First-principles data

HSE06 on r2SCAN geometries gives an In atom (bonded to 6 O; to 5 O without the defect; 3.99 Å from the defect) at an O vacancy holding one H (charge -1; as H on metal; the missing O was bonded to 3 In and 1 Ga; nearest metals In at 2.1 Å, In at 2.2 Å, Ga at 2.5 Å, In at 2.7 Å and In at 3.6 Å) in amorphous In-Ga-O with In:Ga = 3:1 (remark: such values missed their lab check, which had only other elements; a learned potential made the glass; it may ionize in a larger cell; metals trap two of the electrons, and in HSE06 such forms are almost never as stable as charge +1) a ¹¹⁵In NQCC (C_Q) of -229 MHz.